Simulation summary

Q: What does DFT-LDA give for Ge1 Hf2 O8 Zr1 (Cm)?
A: The computed Eg is 3.5 eV.

Task: estimate the GGA-PBE result for a sheet of Sb2Te3 (+1.5% biaxial strain in its plane).
Answer: strain energy 3.347 meV per atom and mean in-plane 2D stress (positive = tensile) 1.067 N/m

Q: What does r²SCAN give for C2 Ge2 Si3 Sn1 (Cm) (+1% biaxial strain in the (001) plane)?
A: The a is 11.76 Å, the length of lattice vector b is 3.657 Å, the c-axis lattice parameter is 6.303 Å, the D_calc is 4.627 g/cm^3, the average nearest-neighbor distance is 2.065 Å and the shortest center-to-vertex distance in the Si coordination polyhedron is 1.904 Å.

Q: What does PBE+D3(BJ) give for ordered InP0.5As0.5 (R3m)?
A: The average volume per atom is 27 A^3/atom.

Task: estimate the CHGNet 0.3.0 (machine-learned potential) result for BaPd2Sb2 (P4/mmm) (+2% biaxial strain in the (001) plane).
Answer: average volume per atom 27 A^3/atom

Q: What does GFN1-xTB (tight binding) give for GaAlP2 (P-4m2) (+2.4% biaxial strain in the (110) plane)?
A: The average volume per atom is 22 A^3/atom.

Task: estimate the GGA-PBE result for rutile WO2 (P42/mnm).
Answer: D(E) averaged from about 0.2 eV below to about 0.2 eV above EF 0.279 states/eV per atom

Q: What does rVV10 give for CdSn5S6 (Cmm2)?
A: The average volume per atom is 26 A^3/atom.

Q: What does DFT-LDA give for Pd3 Sn1 (P-6m2) (-1.2% biaxial strain in the (0001) plane)?
A: The a is 2.968 Å, the c-axis lattice parameter is 8.393 Å, the D_calc is 11.36 g/cm^3, the average nearest-neighbor distance is 2.692 Å, the shortest center-to-vertex distance in the Pd coordination polyhedron is 2.676 Å and the longest Pd–X distance (X = first-shell neighbor) is 2.968 Å.

Task: estimate the PET-OMat-S (machine-learned potential) result for Cd1 Se1 Te1 Zn1 (P3m1) (-1% biaxial strain in the (0001) plane).
Answer: average volume per atom 29 A^3/atom

Task: estimate the GGA-PBE result for Nb1 O8 Ti3 (P2/m) (+3% biaxial strain in the (100) plane).
Answer: average volume per atom 11 A^3/atom

Q: What does GFN1-xTB (tight binding) give for ordered Sn0.5Ge0.5 (Imm2) (+2% uniaxial strain along [010])?
A: The strain energy is 1.907 meV per atom and the uniaxial stress σ (positive in tension) is 1.166 GPa.

Q: What does GW (G0W0@PBE) give for gallium nitride (+3.6% biaxial strain in the (11-20) plane)?
A: The computed Eg (direct) is 2.134 eV.
When unstrained GaN (hexagonal, P63mc) is measured, the band gap is 3.5 eV (0 K).

Task: estimate the GGA-PBE result for Ag2ClBr (R-3m) (-3% biaxial strain in the (0001) plane).
Answer: min. optical phonon freq. at Γ (imag. as negative) 17.37 cm-1

Q: What does vdW-DF give for Ni1 Pd1 (R-3m)?
A: The magnetization M is 0.5 μB per atom.

Task: estimate the r2SCAN+rVV10 result for O6 Pb1 Ru2 Sn1 (P4/mmm).
Answer: spin polarisation near the Fermi level -31.01 %

Q: What does DFT-LDA give for chromium(II,III) fluoride (C2/c) (spins ferromagnetic) (remark: doubtful: it includes the strain energy of another functional's geometry)?
A: The ΔEf is -2.5 eV atom⁻¹.

Task: estimate the GGA-PBE result for Al1 Ga5 N3 Sb3 (Pm) (+2% biaxial strain in the (010) plane, other dimensions held) (remark: doubtful).
Answer: D(E) averaged from about 0.4 eV below to about 0.4 eV above EF 0.145 states/eV per atom

Task: estimate the GGA-PBE result for ordered Si0.5Sn0.5 (R3m).
Answer: computed Eg 0.4 eV

Q: What does HSE06@PBE give for Cd1 F6 Li2 Zn1 (R3) (+0.8% uniaxial strain along [11-20])?
A: The computed Eg is 6.3 eV.

Task: estimate the LAK result for ZrTiO4 (P-4m2) (remark: doubtful).
Answer: reciprocal of the direction-averaged inverse hole effective mass 1.265 mₑ

Task: estimate the DFT-LDA result for Hg5 La1 (P6/mmm).
Answer: D(E) averaged from about 0.2 eV below to about 0.2 eV above EF 0.473 states/eV per atom

Q: What does GGA-PBE give for Co7 Sn16 Zr6 (Fm-3m)?
A: The maximum spin magnetic moment on a single atom is 0.620 Bohr magnetons.

Q: What does GGA-PBE give for ordered Sc0.75In0.25N (C2/m)?
A: The computed Eg (direct) is 1.434 eV.